Formula; Space group; Case; Theory; Remark; Overall reaction energy per atom removed [eV]
GaF3(01-12) with one added GaF3 unit; -; reaction Ga* + 3 F* + 2 Sn(acac)2(g) → GaF(acac)2(g) + 2 SnF(acac)(g) at the added Ga atom (originally bonded to 6 F), A = 2.01 nm² per surface cell; r²SCAN+rVV10; this method missed its lab check on which materials etch; 1.42
HfF4(100) facet; -; reaction Hf* + 4 F* + 3 Al(CH3)3(g) → Hf vacancy + HfF(CH3)3(g) + 3 AlF(CH3)2(g) at a top Hf atom (originally bonded to 6 F), A = 1.52 nm² per surface cell; ωB97M-V//r²SCAN+rVV10; r2SCAN+rVV10 missed its lab check on which materials etch; 4.36
bulk LiF; Fm-3m; etch reaction LiF(s) + CH3CN(g) → LiF(CH3CN)(g); ωB97M-V//r²SCAN+rVV10; only r2SCAN+rVV10 has a lab check's verdict; 2.10
fluorinated anatase TiO2(101) at an F density of 10.3 per nm²; -; reaction Ti* + 4 F* + 2 Hhfac(g) → Ti vacancy + TiF2(hfac)2(g) + 2 HF(g) at a top Ti atom (originally bonded to 4 O and 2 F), A = 1.16 nm² per surface cell; HSE06-D3(BJ)//r²SCAN+rVV10; r2SCAN+rVV10 missed its lab check on which materials etch; 3.68
β-ZrF4 (-111) facet; -; reaction Zr* + 4 F* + 2 Si(CH3)3(OCH3)(g) → Zr vacancy + ZrF2(OCH3)2(g) + 2 SiF(CH3)3(g) at a top Zr atom (originally bonded to 6 F), A = 1.80 nm² per surface cell; HSE06-D3(BJ)//r²SCAN+rVV10; r2SCAN+rVV10 missed its lab check on which materials etch; 2.13
LaF3 in its bulk form; P-3c1; etch reaction LaF3(s) + H2(g) → LaHF2(g) + HF(g); HSE06-D3(BJ)//r²SCAN+rVV10; only r2SCAN+rVV10 has a lab check's verdict; 6.74
amorphous Al2O3 with 7.2 F per nm²; -; reaction Al* + 3 F* + 3 Hacac(g) → Al vacancy + Al(acac)3(g) + 3 HF(g) at a top Al atom (originally bonded to 2 O and 2 F), 1.11 nm² cell; HSE06-D3(BJ)//r²SCAN+rVV10; "r2SCAN+rVV10 missed its lab check on which materials etch; one patch of a glass that a learned potential made; the surface is metastable, as it has a lower form"; 2.04
fluorinated In2O3(111) surface of the bixbyite phase at a F coverage of 3.4 nm⁻²; -; reaction In* + 3 F* + HNMe2(g) → In vacancy + InF2(NMe2)(g) + HF(g) at a top In atom (originally bonded to 3 O and 3 F), A = 1.78 nm² per surface cell; rev-vdW-DF2//r²SCAN+rVV10; r2SCAN+rVV10 missed its lab check on which materials etch; 5.84
Cl-terminated m-HfO2(-111) (9.2 Cl nm⁻²); -; reaction Hf* + 4 Cl* + 3 HI(g) → Hf vacancy + HfClI3(g) + 3 HCl(g) at a top Hf atom (originally bonded to 4 O and 3 Cl), A = 1.31 nm² per surface cell; rev-vdW-DF2//r²SCAN+rVV10; "r2SCAN+rVV10 missed its lab check on which materials etch; includes the strain of a crowded layer; may include a rearrangement of the surface"; 1.23
NiCl2 in its bulk form; R-3m; etch reaction NiCl2(s) + 2 Hacac(g) → Ni(acac)2(g) + 2 HCl(g); rev-vdW-DF2//r²SCAN+rVV10; "only r2SCAN+rVV10 has a lab check's verdict; another spin state is close in energy"; 1.15
YF3(010) facet; -; reaction Y* + 3 F* + SiI4(g) → Y vacancy + YF2I(g) + SiFI3(g) at a top Y atom (originally bonded to 8 F), A = 1.66 nm² per surface cell; RPBE//r²SCAN+rVV10; r2SCAN+rVV10 missed its lab check on which materials etch; 3.11
amorphous HfF4; -; reaction Hf* + 4 F* + 4 SiI4(g) → Hf vacancy + HfI4(g) + 4 SiFI3(g) at a top Hf atom (originally bonded to 6 F), 1.39 nm² cell; HSE06-D3(BJ)//r²SCAN+rVV10; "r2SCAN+rVV10 missed its lab check on which materials etch; one site of one small amorphous model"; 2.05